Simulation summary

LDA predicts that LaCu2AsP in Fmm2 has a D(E) averaged from about 0.4 eV below to about 0.4 eV above EF of 0.380 states/eV per atom.

BEEF-vdW predicts that Ru3CuPtNi7 in No. 47 has a D(E) averaged from about 0.4 eV below to about 0.4 eV above EF of 1.819 states/eV per atom.

PBEsol gives Ag10Te4SeS in No. 5 (at 4.5 GPa) a D(E) averaged from about 0.4 eV below to about 0.4 eV above EF of 0.355 states/eV per atom.

PBEsol gives La2CoIr3B4C2 in No. 132 a D(E) averaged from about 0.4 eV below to about 0.4 eV above EF of 0.542 states/eV per atom and an energy per atom referenced to the C222 atomic arrangement of -0.696 meV atom⁻¹.

r2SCAN gives Gd2Ni8AlGe in Immm a D(E) averaged from about 0.4 eV below to about 0.4 eV above EF of 0.616 states/eV per atom, a spin polarization around the Fermi energy of 7.29 % and a max. atomic spin moment ms of 7.084 μ_B.

TPSS predicts that Ag2P2S7 in No. 12 has a D(E) averaged from about 0.4 eV below to about 0.4 eV above EF of 0.532 states/eV per atom.

PBEsol gives LaPdSb in No. 194 a D(E) averaged from about 0.4 eV below to about 0.4 eV above EF of 0.417 states/eV per atom.

BEEF-vdW predicts that SnMo3Se2Te6 in P3m1 has a D(E) averaged from about 0.4 eV below to about 0.4 eV above EF of 0.269 states/eV per atom.

r2SCAN predicts that W6Mo3Cr3C7N5 in No. 1 has a D(E) averaged from about 0.4 eV below to about 0.4 eV above EF of 0.322 states/eV per atom.

rev-vdW-DF2 gives TiMo3S6Te2 in No. 156 a D(E) averaged from about 0.4 eV below to about 0.4 eV above EF of 0.249 states/eV per atom.

SCAN gives ZrIrCuAl in P-43m a D(E) averaged from about 0.4 eV below to about 0.4 eV above EF of 0.530 states/eV per atom.

vdW-DF3-opt2 predicts that CsLiHgF6 in No. 149 has a D(E) averaged from about 0.4 eV below to about 0.4 eV above EF of 0.603 states/eV per atom.

PBEsol gives Sn3As2Se3Te3 in C2/m a D(E) averaged from about 0.4 eV below to about 0.4 eV above EF of 0.379 states/eV per atom.

LDA gives LaZnSb in P63/mmc a D(E) averaged from about 0.4 eV below to about 0.4 eV above EF of 0.528 states/eV per atom.

rev-vdW-DF2 predicts that Pd2TeSe3 in Pc (-1.5% biaxial strain in the (010) plane) has a D(E) averaged from about 0.4 eV below to about 0.4 eV above EF of 0.578 states/eV per atom, an elastic strain energy of 2.511 meV atom⁻¹ and a ⟨σ∥⟩ (tension positive) of -1.222 GPa.

HSE06 gives Ni2AgS4 in No. 10 (-0.8% biaxial strain in the (001) plane) a D(E) averaged from about 0.4 eV below to about 0.4 eV above EF of 0.108 states/eV per atom.